Computed values

Ti diffusion along the Σ11 (113)[1-10] symmetric tilt grain boundary in bcc Mo by GGA-PBEsol (remark: the same calculation in r2SCAN missed its lab check) -> segregation energy from its most stable site in bulk Mo (negative if bound) -0.20 eV